Simulation summary

crystal; space group; method; energy of mixing from Al4AsSb3 and In4AsSb3 in the P-43m structure [meV/atom]
In₂Al₂AsSb₃; Cmm2; PBEsol; 7.907